First-principles data

r2SCAN run on tetragonal FeIr6Cu (P4/mmm), -2.4% uniaxial strain along [110] finished: average transverse strain = 0.718 %
PBEsol run on Cs2SnF6 (Fm-3m) (remark: without LO-TO splitting) finished: highest-frequency Γ mode without LO–TO splitting = 540 cm⁻¹
PET-MAD-S 1.6 (machine-learned potential) run on MoPt (Pmma), -1.5% biaxial strain in the (001) plane finished: strain energy = 12.21 meV atom⁻¹, ⟨σ∥⟩ (tension positive) = -8.710 GPa
SevenNet-0 (machine-learned potential) run on orthorhombic Ba4SrCdN2Bi2 (Cmmm) finished: average volume per atom = 32 Å^3/atom
PET-OMat-S (machine-learned potential) run on Sc3Co2Zn (P4/mmm) (remark: not the ground state) finished: bulk modulus B0 = 97 GPa
PBEsol run on monoclinic Sr2LaWO6 (C2/m), +1% biaxial strain in the (001) plane finished: average DOS within approximately ±0.2 eV of the Fermi level = 0.427 states/eV per atom, strain energy = 1.244 meV atom⁻¹, ⟨σ∥⟩ (tension positive) = 1.457 GPa
MACE-MPA-0 (machine-learned potential) run on trigonal Ni8AuAgSn2 (P3m1) finished: lowest optical phonon frequency at Γ (imaginary shown as negative) = 34.84 cm⁻¹
r2SCAN run on tetragonal K2NaSnOF5 (I4mm) finished: electron band mass = 0.59 m₀